First-principles data

Q: What does SevenNet-l3i5 (machine-learned potential) give for a neutral missing platinum atom in SrPtAs in P6₃/mmc (24-atom host supercell, chemical potentials taken from the elemental phases)?
A: The formation energy E_f is 0.92 eV.